First-principles data

- wurtzite GaN, substitutional In on the Ga site paired with substitutional Be on the Ga site, charge 0, spin 1/2, about C1 symmetry, nucleus: Ga with 4 N at 1.93 to 1.96 Å, 1.94 Å from the atom with the most spin: HSE06 (remark: the isotropic part lacks core polarization) isotropic hyperfine parameter a(⁶⁹Ga) -95.9 MHz, anisotropic part (A∥ − a_iso)/2 of the ⁶⁹Ga hyperfine interaction -0.61 MHz
- beta-Ga2O3, substitutional Sr on the Ga site, charge 0, spin 1/2, on the Ga site with 6 O at a mean 2.00 Å, about C1 symmetry, nucleus: Ga with 6 O at 1.93 to 2.08 Å, 3.25 Å from the atom with the most spin: HSE06 (remark: a lower, rearranged state exists; the isotropic part lacks core polarization) isotropic hyperfine parameter a(⁶⁹Ga) -27.3 MHz, anisotropic part (A∥ − a_iso)/2 of the ⁶⁹Ga hyperfine interaction 0.35 MHz